Ca10O26P6 (P-3), at T = 300 K by r²SCAN => phononic part of the thermal conductivity for heat flow along the crystallographic a axis 1.6 W m-1 K-1, κ_lat (b axis) 1.6 W m-1 K-1, phonon thermal conductivity parallel to c 1.8 W m-1 K-1
AlAg2BS4 (I-4), at T = 300 K by r²SCAN => median phonon MFP for thermal transport 5.0 nm, median phonon group velocity (heat-carrying modes) 1.6 km/s, τ_median of heat-conducting phonons 4.6 ps
InAl2N3 (Cmc21) by r²SCAN => ν of the strongest IR band 659 cm⁻¹, integrated intensity of the strongest infrared absorption band 970 km/mol, total intensity of the IR-active modes 6148 km/mol, highest polar longitudinal optical phonon frequency 845 cm⁻¹
AgCuAl2Te4 (I-4), electrons by HSE06 + SOC => highest power factor normalised by the relaxation time at 300 K 16 ×10¹⁰ W/(m K² s), highest power factor normalised by the relaxation time at 600 K 47 ×10¹⁰ W/(m K² s), highest power factor normalised by the relaxation time at 900 K 75 ×10¹⁰ W/(m K² s)